Experimentally, Tl2CrO4 (Pnma) has a density of 6.94 g/cm³. thallous chromate (Tl2CrO4) (P-3m1) was studied in PBE, where its density equals 6.36 g cm⁻³ and its crystal binding energy relative to isolated atoms equals 4.42 eV/atom.
TiVO3 (R-3) was studied in r²SCAN+U, where its largest local moment equals 2.05 μ_B, its spontaneous magnetization equals 0.00 T and its min(E_non-FM) − EFM equals -211 meV per magnetic atom.
Within r²SCAN+U+rVV10, ordered W0.5Mo0.5Cl3 (R3) is found to have a magnetic moment per atom of 0.00 μB/atom.
Within r²SCAN+U fit to orders, HeCoF3 (P4/mbm) is found to have a magnon bandwidth W from a fit to the energies of magnetic configurations of 105 meV, a θCW (fit to energies of magnetic configurations) of -889 K, a spin-wave velocity vsw from exchange constants fitted to different magnetic orders of 35.1 km s⁻¹ and a mean-field Néel temperature T_N from energy mapping of 809 K.
Within r2SCAN, nickel chromate (NiCrO4) (Cmcm) is found to have a density of 4.27 g cm⁻³ and a crystal binding energy relative to isolated atoms of 4.90 eV/atom.
Within r²SCAN with spin-orbit coupling, self-consistent, Rb3Mn2OsH9 (R-3m) is found to have a MCA constant K from self-consistent r2SCAN calculations of -2.69 MJ/m³ and a magnetocrystalline anisotropy energy (MAE) per magnetic atom from self-consistent r²SCAN calculations of -1.796 meV.
topaz (Al2SiO4F2) was studied in r2SCAN, where its calculated smallest valence-to-conduction band separation at the same k-point equals 6.93 eV.
CaSb2O4 (R-3m) was studied in r²SCAN+rVV10, where its density equals 4.84 g cm⁻³, its energy relative to the most stable decomposition products equals 185 meV/atom and its crystal binding energy relative to isolated atoms equals 4.64 eV/atom.
Within r2SCAN, KTcO(PO4) (C2/c) is found to have a calculated smallest valence-to-conduction band separation at the same k-point of 1.13 eV.
Experimentally, AgAlS2 (chalcopyrite, I-42d) has a band gap of 3.13 eV. Within HSEsol, silver aluminum disulfide (AgAlS2) (R-3m) is found to have a calculated electronic band gap of 1.82 eV.
Within r2SCAN, BaOs2O6 (Amm2) is found to have a magnetic moment per atom of 0.00 μB/atom.
Within PBE, LiSc2Al2Si2 (C2/m) is found to have an atomic volume of 17.4 A^3/atom.
Within r²SCAN+rVV10, yttrium(III) borohydride (Y(BH4)3) (P-43m) is found to have an atomic volume of 10.9 A^3/atom.
Within r2SCAN, Ba3Ag2AuBi3 (Cmcm) (no spin) is found to have an atomic volume of 33.4 A^3/atom.
Sr3Mn2O6 (R-3m) was studied in r²SCAN+U, where its atomic volume equals 15.1 A^3/atom.
Within PBE, Tm2Pt (Pnma) (remark: 4f moments left out) is found to have a magnetic moment per atom of 0.00 μB/atom.